* CrPt2Ga (space group #123): PBEsol enthalpy of formation -0.4 eV/atom
* Li2TlAsI6 (space group #148): PBEsol me* 0.47 mₑ